Calculated properties

crystal  space group  functional  result
trigonal Ge5 Si7  P3m1, #156  MACE-MPA-0 (machine-learned potential)  modulus of rigidity (Hill average) 45.17 GPa; Hill-averaged Young's modulus 114.0 GPa; elastic constant C11 149.2 GPa; elastic constant C12 50.24 GPa; elastic constant C13 40.06 GPa; elastic constant C33 157.4 GPa
matlockite-type SrFCl  P4/nmm  DFT-LDA  conduction-band effective mass 0.54 m0